DFT results

monoclinic HfO2 (P21/c), Ta on Hf's site next to Y on Hf's site, charge +1, spin 1/2, about C1 symmetry, nucleus: Y with 7 O at 2.16 to 2.37 Å, part of the defect, 2.37 Å from the atom with the most spin by HSE06 (remark: the isotropic part lacks core polarization) -> principal ⁸⁹Y hyperfine value (smallest in size) 2.04 MHz, principal ⁸⁹Y hyperfine value (middle in size) 2.68 MHz, principal ⁸⁹Y hyperfine value (largest in size) 2.89 MHz